First-principles data

silicon(IV) oxide (space group #72), Fe-for-Si substitution (Fe_Si) (site 2 of 2), substitution level 1/12
functional: DFT-PBEsol
remark: doubtful
computed largest energy gap near the Fermi level: 2.081 eV
experiment: undoped SiO2 (phase not stated): band gap = 9.0 eV (300 K)